Computed values

According to rev-vdW-DF2//r2SCAN+rVV10, the reaction Hf(NMe2)4 → Hf(NMe2)3* + NMe2* (Hf(NMe2)4 = tetrakis(dimethylamido)hafnium) at a full inhibitor layer of diethyl disulfide (bound by Et2S2 → 2 C2H5S*; 2.7 per nm²), less one molecule per cell, on pristine W(110) (simulation cell cross-section 1.48 nm²) (remark: not checked against measurements; the inhibitors move aside, over an unknown barrier; the reference layer relaxed to a lower form) has a reaction energy (from the separated reactants to the adsorbed products) of -0.25 eV.

At the RPBE//r2SCAN+rVV10 level, the reaction C3H8ClSi* → CH2* + C2H6ClSi* at a full inhibitor layer of chlorotrimethylsilane (bound by SiMe3Cl → SiC3H8Cl* + ½ H2; 2.5 per nm²) on bare Ru(0001) (1.57 nm² cell) (remark: r2SCAN+rVV10 missed its lab check on layers' densities and losses; some of the layer's molecules broke further as it was packed) shows an activation barrier of 0.10 eV.

According to transition-state theory on rev-vdW-DF2//r2SCAN+rVV10, the reaction MoO2Cl2 → MoO2Cl* + Cl* at a full inhibitor layer of iodoethane (bound by EtI → C2H5* + I*; 1.7 per nm²) on bare TiN(100) (1.78 nm² cell, gas at 10 Pa) (remark: not checked against measurements; the product can fall back, so it assumes a further step that takes 1 s; with estimated vibrations) has a log10 of the net rate per site in s⁻¹, ignoring competing reactions (250 °C) of -2.0, a log10 of the net rate per site in s⁻¹, ignoring competing reactions (400 °C) of -1.3 and a log10 of the net rate per site in s⁻¹, ignoring competing reactions (550 °C) of -0.9.

At the transition-state theory on optB88-vdW//r2SCAN+rVV10 level, the reaction O-H* + HfCp(NMe2)3 → O-Hf(C5H5)(NMe2)2* + HNMe2 (HfCp(NMe2)3 = (cyclopentadienyl)tris(dimethylamido)hafnium) at a full inhibitor layer of octylphosphonic acid (bound by OctPO3H2 + OH* → PC8H17O3* + H* + H2O; 5.0 per nm²) on a-HfO₂ with an OH site density of 6.7 sites/nm² (in-plane cell area 1.19 nm², pressure of the gas 10 Pa) (remark: not checked against measurements; a structure isn't fully relaxed; from a constrained structure, not a true saddle; one patch of a glass that a learned potential made; the reference layer relaxed to a lower form; with estimated vibrations) shows a log10 of the rate constant of the reaction from the adsorbed state in s⁻¹ (250 °C) of -170.7.